## Al4Ga2P2Sb3As (P1, triclinic)
DFT-r2SCAN results
mixing energy relative to GaAl2PAs2 and GaAl2PSb2 in the Cm structure: 7.420 meV per atom